Q: What does PBE give for orthorhombic CoPtPdNi (Pmmm)?
A: The volume is 13.4 Å³/atom.

Task: estimate the PBE result for tetragonal TaMoC<sub>2</sub> (P4/mmm) (uniaxial strain ε = -1% along [110]).
Answer: volume 10.8 Å³/atom